CuSiP₂ (I-42d), -2.4% uniaxial strain along [100] / PET-OMAD-S (machine-learned potential) / energy relative to the unstrained cell 0.422 meV/atom / uniaxial stress, positive in tension -0.352 GPa
RuCuC5N6O (I4mm) / LAK / magnetic moment 0.07 μB/atom
MgZn₅S₄Te₂ (R3) / vdW-DF-cx / electron effective mass 0.19 m_e
Ag₂HfSeO₆ (R3), on the lattice of Ag2HfTeO6 / r2SCANh / theoretical smallest direct gap 1.733 eV / median energy of the optical transitions 8.658 eV
Pu2O2S (P-3m1), +2.4% uniaxial strain along [0001], other dimensions held / MACE-MPA-0 (machine-learned potential) / energy relative to the unstrained cell 6.162 meV/atom / uniaxial stress, positive in tension 4.714 GPa
Cu-In-Sn compound Cu₈InSn₂ (C2/m) / HSE06 / density of states within about 0.4 eV of the Fermi level 0.215 states/eV per atom
Co-Pt-Ni compound Co₆PtNi₂ (P-3m1) / AM05 / density of states within about 0.2 eV of the Fermi level 0.929 states/eV per atom / spin polarisation near the Fermi level -66.57 % / largest spin moment on one atom 1.700 μB
Zn₂SnPbW₂O₁₂ (P-3) / M11 / theoretical band gap 8.00 eV